O₆ReW (Pmma), +1% [100] uniaxial strain
functional: DFT (r2SCAN)
electronic DOS in a window of about ±0.4 eV centered on the Fermi energy: 0.131 states/eV per atom

Ir2CoNi5Si8 (Pm), +2% uniaxial strain along [010]
functional: DFT (PBE)
electronic DOS in a window of about ±0.4 eV centered on the Fermi energy: 0.318 states/eV per atom
E(ε) − E(0): 1.476 meV atom⁻¹
σ (uniaxial, tension positive): 1.713 GPa

C₂NbTa (C2/m)
functional: DFT (LDA)
electronic DOS in a window of about ±0.4 eV centered on the Fermi energy: 0.351 states/eV per atom

CMo (P3m1)
functional: DFT (r2SCAN)
electronic DOS in a window of about ±0.4 eV centered on the Fermi energy: 0.423 states/eV per atom

N₂NbTa (P3m1), -1% [112̄0] uniaxial strain
functional: rSCAN
electronic DOS in a window of about ±0.4 eV centered on the Fermi energy: 0.164 states/eV per atom
E(ε) − E(0): 1.825 meV atom⁻¹
σ (uniaxial, tension positive): -5.365 GPa

Ti3W3C5 (Cm), +1.6% biaxial strain in the (001) plane
functional: WC
electronic DOS in a window of about ±0.4 eV centered on the Fermi energy: 0.367 states/eV per atom

modified-fluorite O₂Ru, pressure: 3 GPa
functional: DFT (PBE)
electronic DOS in a window of about ±0.4 eV centered on the Fermi energy: 0.488 states/eV per atom

Ti3CuAl2 (P2/m), +6.75% shear strain between [001] and [010]
functional: WC
electronic DOS in a window of about ±0.4 eV centered on the Fermi energy: 0.960 states/eV per atom

NbO₈Ti₃ (P2/m), (100) in-plane biaxial strain of -1.5%
functional: rVV10
remark: doubtful
electronic DOS in a window of about ±0.4 eV centered on the Fermi energy: 0.310 states/eV per atom

tetragonal MoO₂
functional: revPBE
electronic DOS in a window of about ±0.4 eV centered on the Fermi energy: 0.372 states/eV per atom

FeGeSi (Fmmm), +3% biaxial strain parallel to (001), zero out-of-plane strain
functional: DFT (LDA)
electronic DOS in a window of about ±0.4 eV centered on the Fermi energy: 0.469 states/eV per atom
maximum site-projected spin moment: 1.373 μB

CMoN₂Ti₂ (P3̄m1), +2.4% [11̄00] uniaxial strain, lateral dimensions fixed
functional: WC
electronic DOS in a window of about ±0.4 eV centered on the Fermi energy: 0.420 states/eV per atom

PbSi5C5Sn (P3m1)
functional: DFT (PBE)
remark: doubtful
electronic DOS in a window of about ±0.4 eV centered on the Fermi energy: 0.152 states/eV per atom

CuMnSb (I4̄m2), (001) in-plane biaxial strain of +1%
functional: DFT (PBEsol)
electronic DOS in a window of about ±0.4 eV centered on the Fermi energy: 0.330 states/eV per atom
maximum site-projected spin moment: 4.203 μB
experiment: unstrained CuMnSb (cubic, F-43m): ordered moment = 3.9 μB (for Mn, 4.2 K)

CsCl-type MnZn, -3.6% biaxial strain parallel to (001), zero out-of-plane strain
functional: DFT (PBE)
electronic DOS in a window of about ±0.4 eV centered on the Fermi energy: 0.633 states/eV per atom
maximum site-projected spin moment: 3.185 μB
direction-averaged in-plane stress σip (positive for tension): -8.559 GPa
experiment: unstrained Mn0.50Zn0.50 (alloy, β1, CsCl type, Pm-3m): ordered moment = 3.4 μB (for Mn, canted, total Mn moment, neutron diffraction)

HfTi3Si4 (Pmn21), Pmn21 order with 40% unlike pairs
functional: DFT (PBE)
electronic DOS in a window of about ±0.4 eV centered on the Fermi energy: 0.400 states/eV per atom
energy relative to the P21/m ordering with 30% unlike pairs: -0.716 meV atom⁻¹

VNbC2 (Fd-3m)
functional: DFT (r2SCAN)
electronic DOS in a window of about ±0.4 eV centered on the Fermi energy: 0.429 states/eV per atom
total-energy difference E − E(ordered R3̄m): 0.434 meV atom⁻¹

CoNiSi₈W₂ (P2/m)
functional: DFT (PBE)
electronic DOS in a window of about ±0.4 eV centered on the Fermi energy: 0.286 states/eV per atom

Cd₂Mg₂NiZn (F222)
functional: DFT (r2SCAN)
electronic DOS in a window of about ±0.4 eV centered on the Fermi energy: 0.294 states/eV per atom

Ag₅NiSn₂ (Pm), (100) in-plane biaxial strain of +1.2%
functional: DFT (PBE)
electronic DOS in a window of about ±0.4 eV centered on the Fermi energy: 0.394 states/eV per atom

HfVC (Pnma)
functional: DFT (PBE)
electronic DOS in a window of about ±0.4 eV centered on the Fermi energy: 0.829 states/eV per atom

B₆CoFe₂Ni₃ (Amm2), (010) in-plane biaxial strain of -1.5%
functional: revTPSS
electronic DOS in a window of about ±0.4 eV centered on the Fermi energy: 0.425 states/eV per atom
spin polarization ratio near the Fermi energy: -8.37 %
maximum site-projected spin moment: 1.232 μB

Ge₃Si₃Ta₁₀ (Fmm2), +2% [100] uniaxial strain
functional: DFT (r2SCAN)
electronic DOS in a window of about ±0.4 eV centered on the Fermi energy: 0.352 states/eV per atom
E(ε) − E(0): 5.810 meV atom⁻¹
σ (uniaxial, tension positive): 5.786 GPa

Fe₂PdPt (Pmm2), same cell size and shape as Fe₂PtNi
functional: DFT (r2SCAN)
electronic DOS in a window of about ±0.4 eV centered on the Fermi energy: 0.560 states/eV per atom
spin polarization ratio near the Fermi energy: -48.30 %
maximum site-projected spin moment: 3.110 μB